Calculated properties

Formula & System & Method & Remark & Weakest principal silicon-29 hyperfine coupling [MHz] & ²⁹Si A-tensor principal component of second-largest magnitude [MHz] & ²⁹Si A-tensor eigenvalue of greatest magnitude [MHz] \\
\hline
beta-silicon nitride & boron–titanium complex (B_Si–Ti_Si), charge 0, spin 1/2, about Cs symmetry, nucleus: Si with 4 N at 1.70 to 1.78 Å, 1.78 Å from the atom with the most spin & HSE06 & the isotropic part lacks core polarization & 24.4 & 24.9 & 25.7 \\